DFT results

Calculations on Cu replacing Pd (site 2 of 4) in tetragonal Fe$_{2}$Pd$_{9}$Bi in P4/mmm, no. 123 (1/18 substitution) with SevenNet-l3i5 (machine-learned potential) yield a substitution energy of 0.14 eV.
With MACE-MPA-0 (machine-learned potential), we obtain for Ta replacing Zr in monoclinic Zr$_{2}$Co$_{3}$Si$_{4}$ in P2$_{1}$/c, no. 14 (1/8 substitution) a substitution energy of 0.86 eV.
Calculations on Bi replacing Ti in monoclinic ordered Zr$_{0.5}$Ti$_{0.5}$Se$_{2}$ in P2/m, no. 10 (1/4 substitution) with r2SCAN+SOC (remark: doubtful: it includes the strain energy of another functional's geometry) yield a substitution energy of 3.72 eV.
Calculations on P substituting for N (site 1 of 2) in ScHf5N6 in C2/m (1 in 18) with r²SCAN (remark: doubtful) yield a substitution energy of 3.53 eV.